## MoOI2 on the (321) surface of molybdenum
detailed balance with unit sticking on optB88-vdW//rev-vdW-DF2 results
remark: the same calculation in rev-vdW-DF2 missed its lab check on binding energies; a bond is so stretched that an adsorbate may be little more than its pieces; some starts fell apart, so it may be short-lived
log₁₀ of the desorption rate coefficient in s⁻¹ at 200 °C: -57.5
log₁₀ of the desorption rate coefficient in s⁻¹ at 300 °C: -44.3
log₁₀ of the desorption rate coefficient in s⁻¹ at 400 °C: -35.0